First-principles data

* the third intermediate in the aqueous cleavage of the Si-N bond of Si(CH3)(NH2)2-NHSiH3 (a cluster model of SiCN) by H3PO4, 3 further explicit waters, etchant at 1 mol/L, associative path; at this point: adduct: B3LYP-D4/C-PCM Si–N distance to the leaving group 1.993 Å, silicon–oxygen distance in the new bond 1.642 Å, angle θ between the newly formed bond and the bond to the leaving group (LG) 85 °
* SiO2/Si(110) stack, O atom (bonded to 2 Si at 1.61 Å with an angle of 142°; 4.1 Å from the defect's centre; 3.6 Å into the amorphous SiO2 from the interface) at a Si dangling bond (backed by three O) (charge 0; spin moment 1 μB; 4.3 Å into the amorphous SiO2 from the interface) in a stack: HSE06 (remark: one small model of the interface) ground-state intrinsic atomic orbital charge q_IAO of O -0.91 e